First-principles data

Compound & Case & Functional & Remark & Initial-state Ga 1s binding-energy shift (relative to its element's mean in the defect-free film) [eV] & Initial-state Ga 1s binding-energy shift (relative to the same atom without the defect) [eV] \\
\hline
amorphous InGaZnO4 & Ga atom (bonded to 4 O; 3.70 Å from the defect) at interstitial H (charge -1; as H on metal; nearest metals Zn at 1.7 Å, Zn at 1.7 Å, Ga at 2.8 Å, Zn at 3.4 Å and Ga at 3.5 Å) & r2SCAN meta-GGA & not checked against measurements; a learned potential made the glass; usually not the lowest form at this charge; includes a lasting rearrangement of the glass; without the cell's charged background, about 0.2 eV higher per unit of positive charge; with the core hole its sign may differ & -0.45 & 0.11 \\
a-InGaZnO (In:Ga:Zn = 1:2:1) & Ga atom (bonded to 5 O; 2.38 Å from the defect) at interstitial H (charge +1; as a hydroxyl; nearest metals Ga at 2.4 Å, Ga at 2.4 Å, Zn at 2.4 Å, Ga at 2.7 Å and Zn at 2.9 Å) & r2SCAN meta-GGA & not checked against measurements; a learned potential made the glass; without the cell's charged background, about 0.2 eV higher per unit of positive charge; with the core hole its sign may differ & 0.37 & 0.40 \\